First-principles data

compound	symmetry	system	expt.	functional	remark	result
Ti2WMoAl12	I4/mmm	-	-	revTPSS	-	density of states within about 0.4 eV of the Fermi level 0.334 states/eV per atom
MgZnO2	P3m1	(11-20) surface, 8.2 Å film	-	PET-MAD-S 1.6+D3(BJ) (machine-learned potential)	-	surface energy 1.6 J/m2
rhombohedral B<sub>6</sub>P (boron subphosphide)	R-3m	-	band gap = 3.3 eV (300 K, indirect)	MS2	-	calculated widest gap near the Fermi level 2.706 eV; calculated gap between filled and empty levels 2.706 eV
trigonal Sn<sub>2</sub>SSe<sub>3</sub>	P3m1	substitutional Bi impurity at the Sn site (Bi<sub>Sn</sub>) (next to 6 Se), with 12.5% bismuth	-	PBE+D3(BJ)	doubtful: the moment doesn't fit the electron count, so bands are partly filled on this k-mesh	calculated gap between filled and empty levels 0.000 eV
rhombohedral Zn<sub>5</sub>Se<sub>2</sub>Te<sub>3</sub>	R3m	(11-20) face, t<sub>film</sub> = 4.3 Å	-	GGA-PBE	-	mean distance to the nearest neighbour 2.501 Å; distance between the film's outermost nuclei 2.782 Å; shortest distance between two atoms 2.400 Å
orthorhombic VOCl (vanadium oxymonochloride)	Pmmn	two-dimensional crystal, number of layers: 1	-	PBE+U	-	net moment 0.7 μB/atom
α-Rh<sub>2</sub>As	-	substitutional P impurity at the As site (P<sub>As</sub>), 1/8 substitution	-	r2SCAN+rVV10	doubtful: it includes the strain energy of another functional's geometry	substitution energy -0.8 eV
ScPdZn	Cmcm	(100) surface, 4.3 Å film	-	GGA-PBEsol	-	surface energy 1.6 J/m2